Calculated properties

compound  space group  system  method  remark  result
polar dissociation of an isolated TiFCl3 molecule to TiFCl2⁺ and Cl⁻ by electron impact  -  -  r²SCAN-D4//ωB97X-D3(BJ)  not checked against measurements  minimum energy thermochemically required for the reaction at 0 K 9.44 eV
low-density a-InGaZnO4 (ρ = 5.53 g/cm³)  -  O atom (bonded to 1 In, 1 Ga and 2 Zn; 3.15 Å from the defect) at an O vacancy holding one H (charge -1; as H on metal; the missing O was bonded to 2 In and 1 Ga; nearest metals In at 1.9 Å, Ga at 1.9 Å, In at 2.1 Å, Zn at 3.9 Å and Zn at 3.9 Å)  HSE06 on r²SCAN geometries  such values missed their lab check; a learned potential made the glass; metals trap two of the electrons, and in HSE06 such forms are almost never as stable as charge +1  ¹⁷O quadrupolar coupling constant C_Q -3.06 MHz
zinc-blende AlAs  F-43m  Nb substitutional on Al (Nb_Al)  DD-RSH-CAM  -  d_min(Nb–As), q = +2 2.48 angstrom; off-center distance of the Nb dopant, charge state +2 0.10 angstrom; d_min(Nb–As), q = +1 2.51 angstrom; off-center distance of the Nb dopant, charge state +1 0.10 angstrom; d_min(Nb–As), q = 0 2.54 angstrom; off-center distance of the Nb dopant, charge state 0 0.06 angstrom
hydrogen interstitial (H_i) in a-In-Ga-Zn-O with In:Ga:Zn = 2:1:3  -  -  DD-PBE0  a learned potential made the glass; not checked against measurements; some of its traps are shallow in r2SCAN, and may ionise in a larger cell  standard deviation across sites of the energy of a hydroxyl next to two trapped electrons relative to the hydride in charge state -1 0.46 eV
AlCpI2 adsorbed on Al/Ir-terminated IrAl(110)  -  -  detailed balance with unit sticking on optB88-vdW//rev-vdW-DF2  the same calculation in rev-vdW-DF2 missed its lab check on binding energies; some starts fell apart, so it may be short-lived  log10 k_des (s⁻¹) at 200 °C -16.3; log10 k_des (s⁻¹) at 300 °C -10.0; log10 k_des (s⁻¹) at 400 °C -5.6
the reaction CH3O* → HCHO* + H* on Rh(111)  -  -  optB88-vdW//rev-vdW-DF2  the same calculation in rev-vdW-DF2 missed its lab check  activation barrier relative to the adsorbed reactant 0.67 eV
amorphous TiO2 with 4.1 OH per nm²  -  MoO2Cl2 adsorbed on a full inhibitor layer of butanethiol (bound by BuSH + OH* → C4H9S* + H2O; 2.7 per nm²), less one molecule per cell,, 1.46 nm² cell  ωB97M-V//r²SCAN+rVV10  not checked against measurements; includes a rearrangement of the surface; one patch of a glass that a learned potential made  non-dissociative adsorption energy (negative if bound) -1.52 eV
reaction Ti(CH3)Cl3* + SiH3* → Ti(CH3)Cl2* + SiH3Cl* on Si-terminated C49-TiSi2(021) (axes a < c < b)  -  -  harmonic transition-state theory on RPBE//rev-vdW-DF2  the surface itself rearranges; the barrier may be too low, as DFT didn't follow the whole path; DFT didn't follow the whole path  log10 of the reverse rate coefficient in s⁻¹ per surface site at 300 °C, for unit coverages of the reacting species 1.7